Computed values

Q: What does PBEsol ΔSCF on r2SCAN+rVV10 geometries give for a surface Al atom (bonded to 6 Ru and 4 Al, and to Cl of the adsorbate; level with the adsorbate-free surface's top heavy atom) beside adsorbed atomic Cl on clean RuAl(110) (θ = 1.00 nm⁻²) (remark: its lab check passed, but had no case like this; its calibration, in a metal, may not carry over)?
A: The Fermi-referenced Al 2p3/2 XPS binding energy calibrated to a single measured peak is 72.32 eV.

Q: What does PBEsol ΔSCF on r2SCAN+rVV10 geometries give for an Al atom (bonded to 3 C, and to N of the surface) of intact adsorbed AlMe3 on β-Si3N4(0001) surface with 6.0 NH2 and 6.0 NH groups per nm² (θ = 0.67 nm⁻²) (remark: its lab check passed, but had no case like this; its calibration, in a metal, may not carry over)?
A: The Al 2p3/2 core-level binding energy (CLBE, from the surface's pre-adsorption vacuum level, aligned to one measured peak) is 75.93 eV.

Task: estimate the r2SCAN ΔSCF on r2SCAN+rVV10 geometries result for an Al atom (bonded to 3 Cl, and to N of the surface) of intact adsorbed AlCl3 on clean TiN(100) (θ = 0.86 nm⁻²) (remark: its lab check passed, but had no case like this; its calibration, in a metal, may not carry over).
Answer: Fermi-referenced Al 2p3/2 XPS binding energy calibrated to a single measured peak 75.47 eV

Q: What does RPBE ΔSCF on r2SCAN+rVV10 geometries give for an Al atom (bonded to O and 2 C) of gaseous isopropoxodimethylaluminium (AlMe2(OiPr)) (isolated molecule) (remark: its lab check passed, but lacked some of these elements; its calibration, in a metal, may not carry over)?
A: The Al 2p3/2 photoelectron peak position on a vacuum-referenced binding-energy scale calibrated with one experimental line is 79.34 eV.